1. aqueous cleavage of the Ge-O bond of Ge(OH)2F-OSiH3 (a cluster model of SiGe's oxide) by H2O2 (keeping its O-O bond), 3 further explicit waters, etchant at 1 mol/L, associative path: ωB97M-V/C-PCM//B3LYP-D4 (remark: this method missed its lab check; the change with temperature is unreliable) per-bond log10 TST rate (rate in s⁻¹) for 1 M etchant at T = 80 °C 4.5
2. wet-etch step in which HCl in water breaks the Al-O bond of the Al$_{2}$O$_{3}$ cluster model Al(OH)F(H$_{2}$O)-OAl(OH)$_{2}$(H$_{2}$O), 3 further explicit waters, etchant at 1 mol/L, its parts already together, a path on which the metal first binds the new group: PBE0-D3(BJ)/SMD//B3LYP-D4 (remark: this method missed its lab check; the change with temperature is unreliable; the metal has fewer neighbors than in many solids, so may react far more easily than its film; the metal may hold too few waters; ωB97M-V's barriers on metals are below measured ones; forms with a further bridge, which can be much lower, were left out) log10 of the per-bond transition state theory rate in s⁻¹ at 80 °C with 1 M preformed etchant complex 2.4
3. wet-etch step in which H$_{3}$PO$_{4}$ in water breaks the Ge-Si bond of the SiGe cluster model GeH$_{2}$(SiH$_{3}$)-SiH$_{3}$, 3 further explicit waters, etchant at 1 mol/L, direct path with no adduct: r²SCAN-D4/SMD//B3LYP-D4 (remark: this method missed its lab check; the change with temperature is unreliable; ωB97M-V's barriers for Ge and SiGe are far above those from measured etch rates) per-bond log10 TST rate (rate in s⁻¹) for 1 M etchant at T = 80 °C -14.7, per-bond log10 TST rate (rate in s⁻¹) for 1 M etchant at T = 160 °C -11.4
4. aqueous cleavage of the Sb-O bond of Sb(OH)2-OSb(OH)2 (a cluster model of the native oxide of a III-V compound of Sb) by OH⁻, 3 further explicit waters, etchant at 1 mol/L, associative path: r²SCAN-D4/SMD//B3LYP-D4 (remark: this method missed its lab check; the change with temperature is unreliable) per-bond log10 TST rate (rate in s⁻¹) for 1 M etchant at T = 80 °C 9.2
5. Si-N bond breaking by H2O (H$_{2}$SO$_{4}$-assisted, aqueous, Si3N4 cluster model Si(OH)$_{3}$-NH$_{2}$), 3 further explicit waters, etchant at 1 mol/L, its parts already together, associative path: r²SCAN-D4/SMD//B3LYP-D4 (remark: this method missed its lab check; the change with temperature is unreliable; ωB97M-V's Si-N barriers are far below those from measured etch rates) log10 of the per-bond transition state theory rate in s⁻¹ at 80 °C with 1 M preformed etchant complex 8.2, log10 of the per-bond transition state theory rate in s⁻¹ at 160 °C with 1 M preformed etchant complex 9.3
6. the aqueous cleavage of the Si-Br bond of Si(SiH3)3-Br (a cluster model of silicon after a halogen's etch) by HF, no further explicit waters, etchant at 1 mol/L, direct path with no adduct: DLPNO-CCSD(T)/CBS//B3LYP-D4 plus ωB97M-V/SMD solvation (remark: this method missed its lab check; the change with temperature is unreliable) per-bond log10 TST rate (rate in s⁻¹) for 1 M etchant at T = 80 °C -12.3
7. the aqueous cleavage of the Si-O bond of Si(OH)2F-OSiH3 (a cluster model of SiO2) by H2SO4, 3 further explicit waters, etchant at 1 mol/L, its parts already together, associative path: PBE0-D3(BJ)/SMD//B3LYP-D4 (remark: this method missed its lab check; the change with temperature is unreliable) log10 of the per-bond transition state theory rate in s⁻¹ at 80 °C with 1 M preformed etchant complex 0.7, log10 of the per-bond transition state theory rate in s⁻¹ at 160 °C with 1 M preformed etchant complex 1.0
8. the aqueous cleavage of the Si-N bond of Si(OH)2-NH in the ring Si(OH)2NH(SiH2NH)3 (a cluster model of silicon nitride) by F⁻, 3 further explicit waters, etchant at 1 mol/L, associative path: PBE0-D3(BJ)/SMD//B3LYP-D4 (remark: this method missed its lab check; the change with temperature is unreliable; ωB97M-V's Si-N barriers are far below those from measured etch rates) per-bond log10 TST rate (rate in s⁻¹) for 1 M etchant at T = 80 °C -0.4
9. aqueous cleavage of the Y-O bond of Y(OH)2(H2O)-OSi(OH)3 (a cluster model of a silicate of Y) by acid hydrolysis with H3O⁺, 3 further explicit waters, etchant at 1 mol/L, hydrolysis: LC-ωPBE-D3(BJ)/SMD//B3LYP-D4 (remark: this method missed its lab check; the change with temperature is unreliable; the metal has fewer neighbors than in many solids, so may react far more easily than its film; the metal may hold too few waters; ωB97M-V's barriers on metals are below measured ones; forms with a further bridge, which can be much lower, were left out) per-bond log10 TST rate (rate in s⁻¹) for 1 M etchant at T = 80 °C 7.6, per-bond log10 TST rate (rate in s⁻¹) for 1 M etchant at T = 160 °C 8.4
10. aqueous cleavage of the Si-N bond of SiCl(OH)2-NHSiH3 (a cluster model of nitride with leftover Cl) by OH⁻, 3 further explicit waters, etchant at 1 mol/L, associative path: PBE0-D3(BJ)/SMD//B3LYP-D4 (remark: this method missed its lab check; the change with temperature is unreliable; a lower path may exist; ωB97M-V's Si-N barriers are far below those from measured etch rates) per-bond log10 TST rate (rate in s⁻¹) for 1 M etchant at T = 80 °C 2.8
11. wet-etch step in which H$_{3}$PO$_{4}$ in water breaks the Ga-P bond of the GaP cluster model GaCl$_{2}$(H$_{2}$O)-PH$_{2}$, 3 further explicit waters, etchant at 1 mol/L, a path on which the metal first binds the new group: LC-ωPBE-D3(BJ)/SMD//B3LYP-D4 (remark: this method missed its lab check; the change with temperature is unreliable; the metal has fewer neighbors than in many solids, so may react far more easily than its film; the metal may hold too few waters; ωB97M-V's barriers on metals are below measured ones) per-bond log10 TST rate (rate in s⁻¹) for 1 M etchant at T = 80 °C 4.8, per-bond log10 TST rate (rate in s⁻¹) for 1 M etchant at T = 160 °C 4.3
12. oxidation by aqueous Cl$_{2}$ of the Si–Si bond in silicon modeled as a Si(SiH$_{3}$)F$_{2}$–SiH$_{3}$ cluster, 3 further explicit waters, etchant at 1 mol/L, multistep oxidation: r²SCAN-D4/SMD//B3LYP-D4 (remark: this method missed its lab check; the change with temperature is unreliable) per-bond log10 TST rate (rate in s⁻¹) for 1 M etchant at T = 80 °C 1.6
13. aqueous cleavage of the Si-H bond of SiH(SiH3)2-H (a cluster model of silicon) by HF2⁻ with NH4⁺, 3 further explicit waters, etchant at 1 mol/L, its parts already together, associative path: r²SCAN-D4/SMD//B3LYP-D4 (remark: this method missed its lab check; the change with temperature is unreliable) log10 of the per-bond transition state theory rate in s⁻¹ at 80 °C with 1 M preformed etchant complex 0.4
14. NH$_{3}$-assisted hydrolysis of the Ge–Ge bond in the germanium cluster model GeH$_{2}$(GeH$_{3}$)-GeH$_{3}$ in aqueous solution, 3 further explicit waters, etchant at 1 mol/L, direct path with no adduct: PBE0-D3(BJ)/SMD//B3LYP-D4 (remark: this method missed its lab check; the change with temperature is unreliable; ωB97M-V's barriers for Ge and SiGe are far above those from measured etch rates) per-bond log10 TST rate (rate in s⁻¹) for 1 M etchant at T = 80 °C -8.3
15. aqueous reaction of HF$_{2}$⁻ and NH$_{4}$⁺ with Si(NH$_{2}$)$_{2}$F-NHSiH$_{3}$ (a model cluster for Si3N4) that breaks the Si–N bond, 3 further explicit waters, etchant at 1 mol/L, its parts already together, associative path: PBE0-D3(BJ)/SMD//B3LYP-D4 (remark: this method missed its lab check; the change with temperature is unreliable; probably overstates the barrier, as another protonated group would leave first; another path, with a much lower barrier, may be taken instead; ωB97M-V's Si-N barriers are far below those from measured etch rates) log10 of the per-bond transition state theory rate in s⁻¹ at 80 °C with 1 M preformed etchant complex 4.6
16. the aqueous cleavage of the Sn-O bond of Sn(OH)3-OSn(OH)2CH3 (a cluster model of a tin-oxo resist) by HF2⁻, 3 further explicit waters, etchant at 1 mol/L, a path on which the metal first binds the new group: PBE0-D3(BJ)/SMD//B3LYP-D4 (remark: this method missed its lab check; the change with temperature is unreliable; another path, with a much lower barrier, may be taken instead; the metal has fewer neighbors than in many solids, so may react far more easily than its film; the metal may hold too few waters; ωB97M-V's barriers on metals are below measured ones; forms with a further bridge, which can be much lower, were left out) per-bond log10 TST rate (rate in s⁻¹) for 1 M etchant at T = 80 °C 7.5
17. Si–O bond cleavage in Si(OSiH$_{3}$)$_{2}$(OH)-OSiH$_{3}$ (a cluster model of SiO$_{2}$) by H$_{2}$F$_{3}$⁻ in aqueous solution, 3 further explicit waters, etchant at 1 mol/L, associative path: ωB97M-V/C-PCM//B3LYP-D4 (remark: this method missed its lab check; the change with temperature is unreliable) per-bond log10 TST rate (rate in s⁻¹) for 1 M etchant at T = 80 °C 3.2
18. wet-etch step in which HF in water breaks the Si-O bond of the SiO$_{2}$ cluster model Si(OH)$_{3}$-OSiH$_{3}$, 2 further explicit waters, etchant at 1 mol/L, associative path: PBE0-D3(BJ)/SMD//B3LYP-D4 (remark: this method missed its lab check; the change with temperature is unreliable) per-bond log10 TST rate (rate in s⁻¹) for 1 M etchant at T = 80 °C 1.9
19. the aqueous oxidation of the Si-Ge bond of SiH2F-GeH3 (a cluster model of SiGe) by peracetic acid, 3 further explicit waters, etchant at 1 mol/L, multistep oxidation: r²SCAN-D4/SMD//B3LYP-D4 (remark: this method missed its lab check; the change with temperature is unreliable; ωB97M-V's barriers for Ge and SiGe are far above those from measured etch rates) per-bond log10 TST rate (rate in s⁻¹) for 1 M etchant at T = 80 °C 7.0
20. cleavage of the silicon–chlorine bond by aqueous F⁻ on a halogen-etched silicon surface modeled as a Si(SiH$_{3}$)$_{3}$–Cl cluster, 2 further explicit waters, etchant at 1 mol/L, associative path: PBE0-D3(BJ)/SMD//B3LYP-D4 (remark: this method missed its lab check; the change with temperature is unreliable; rough, as its top isn't a saddle) per-bond log10 TST rate (rate in s⁻¹) for 1 M etchant at T = 80 °C 6.9
21. the aqueous cleavage of the Ge-N bond of Ge(OH)3-NH2 (a cluster model of the oxidised surface of a nitride of Ge) by HF, 3 further explicit waters, etchant at 1 mol/L, associative path: ωB97M-V/C-PCM//B3LYP-D4 (remark: this method missed its lab check; the change with temperature is unreliable; a structure keeps a stray imaginary mode) per-bond log10 TST rate (rate in s⁻¹) for 1 M etchant at T = 80 °C 7.6
22. Si–N scission by HF(aq) at Si(NH$_{2}$)$_{2}$-NH in cyclo-Si(NH$_{2}$)$_{2}$NH(SiH$_{2}$NH)$_{3}$ (Si3N4 cluster model), 3 further explicit waters, etchant at 1 mol/L, associative path: ωB97M-V/C-PCM//B3LYP-D4 (remark: this method missed its lab check; the change with temperature is unreliable; probably overstates the barrier, as another protonated group would leave first; ωB97M-V's Si-N barriers are far below those from measured etch rates) per-bond log10 TST rate (rate in s⁻¹) for 1 M etchant at T = 80 °C 4.0
23. Ga–As bond cleavage in Ga(OH)$_{2}$(H$_{2}$O)-AsH$_{2}$ (a cluster model of GaAs) by OH⁻ in aqueous solution, 4 further explicit waters, etchant at 1 mol/L, hydrolysis: LC-ωPBE-D3(BJ)/SMD//B3LYP-D4 (remark: this method missed its lab check; the change with temperature is unreliable; rough, as its top isn't a saddle; the metal has fewer neighbors than in many solids, so may react far more easily than its film; the metal may hold too few waters; ωB97M-V's barriers on metals are below measured ones) per-bond log10 TST rate (rate in s⁻¹) for 1 M etchant at T = 80 °C 1.1
24. the aqueous cleavage of the Si-F bond of Si(SiH3)3-F (a cluster model of silicon after a halogen's etch) by OH⁻, 1 further explicit water, etchant at 1 mol/L, associative path: LC-ωPBE-D3(BJ)/SMD//B3LYP-D4 (remark: this method missed its lab check; the change with temperature is unreliable; rough, as its top isn't a saddle; with so few waters the separated reactants lie too high, so the etchant seems too reactive) per-bond log10 TST rate (rate in s⁻¹) for 1 M etchant at T = 80 °C 6.9
25. the aqueous cleavage of the Y-O bond of Y(OH)2(H2O)-OY(OH)2(H2O) (a cluster model of Y2O3) by H2O2 (keeping its O-O bond), 3 further explicit waters, etchant at 1 mol/L, a path on which the metal first binds the new group: LC-ωPBE-D3(BJ)/SMD//B3LYP-D4 (remark: this method missed its lab check; the change with temperature is unreliable; the metal has fewer neighbors than in many solids, so may react far more easily than its film; the metal may hold too few waters; ωB97M-V's barriers on metals are below measured ones; forms with a further bridge, which can be much lower, were left out) per-bond log10 TST rate (rate in s⁻¹) for 1 M etchant at T = 80 °C 5.3
26. the aqueous cleavage of the Si-H bond of Si-H on the dimer of a nine-atom cage cut from Si(100) and capped with H (a cluster model of silicon) by water, 3 further explicit waters, in pure water, associative path: PBE0-D3(BJ)/SMD//B3LYP-D4 (remark: this method missed its lab check; the change with temperature is unreliable) log10 of the reaction rate per bond in 1/s from the Eyring equation for pure water at 80 °C -6.9, log10 of the reaction rate per bond in 1/s from the Eyring equation for pure water at 160 °C -4.9
27. the aqueous cleavage of the Sn-O bond of Sn(OH)3-OSi(OH)3 (a cluster model of a silicate of Sn) by HF, 3 further explicit waters, etchant at 1 mol/L, a path on which the metal first binds the new group: ωB97M-V/C-PCM//B3LYP-D4 (remark: this method missed its lab check; the change with temperature is unreliable; the metal has fewer neighbors than in many solids, so may react far more easily than its film; the metal may hold too few waters; ωB97M-V's barriers on metals are below measured ones; forms with a further bridge, which can be much lower, were left out) per-bond log10 TST rate (rate in s⁻¹) for 1 M etchant at T = 80 °C 5.1
28. aqueous cleavage of the Si-N bond of Si(NH2)3-NHSiH3 (a cluster model of silicon nitride) by NH2OH (by its O), 3 further explicit waters, etchant at 1 mol/L, associative path: LC-ωPBE-D3(BJ)/SMD//B3LYP-D4 (remark: this method missed its lab check; the change with temperature is unreliable; ωB97M-V's Si-N barriers are far below those from measured etch rates) per-bond log10 TST rate (rate in s⁻¹) for 1 M etchant at T = 80 °C 1.5
29. Ge–Si bond oxidation in GeHF$_{2}$-SiH$_{3}$ (SiGe cluster model) by aqueous H$_{2}$O$_{2}$, 3 further explicit waters, etchant at 1 mol/L, multistep oxidation: LC-ωPBE-D3(BJ)/SMD//B3LYP-D4 (remark: this method missed its lab check; the change with temperature is unreliable; ωB97M-V's barriers for Ge and SiGe are far above those from measured etch rates) per-bond log10 TST rate (rate in s⁻¹) for 1 M etchant at T = 80 °C -7.4
30. Si–O bond cleavage in Si(OSiH$_{3}$)$_{3}$-OH (a cluster model of SiO$_{2}$) by H$_{2}$F$_{3}$⁻ in aqueous solution, 3 further explicit waters, etchant at 1 mol/L, associative path: PBE0-D3(BJ)/SMD//B3LYP-D4 (remark: this method missed its lab check; the change with temperature is unreliable) per-bond log10 TST rate (rate in s⁻¹) for 1 M etchant at T = 80 °C 2.1
31. ethylenediamine-assisted hydrolysis of the Ge–Si bond in GeH$_{2}$(SiH$_{3}$)-SiH$_{3}$ (SiGe cluster model) in aqueous solution, 3 further explicit waters, etchant at 1 mol/L, direct path with no adduct: LC-ωPBE-D3(BJ)/SMD//B3LYP-D4 (remark: this method missed its lab check; the change with temperature is unreliable; rough, as its top isn't a saddle; ωB97M-V's barriers for Ge and SiGe are far above those from measured etch rates) per-bond log10 TST rate (rate in s⁻¹) for 1 M etchant at T = 80 °C -10.9
32. the aqueous oxidation of the Ge-H bond of Ge(SiH3)F2-H (a cluster model of SiGe) by peracetic acid, 3 further explicit waters, etchant at 1 mol/L, multistep oxidation: LC-ωPBE-D3(BJ)/SMD//B3LYP-D4 (remark: this method missed its lab check; the change with temperature is unreliable; ωB97M-V's barriers for Ge and SiGe are far above those from measured etch rates) per-bond log10 TST rate (rate in s⁻¹) for 1 M etchant at T = 80 °C -11.1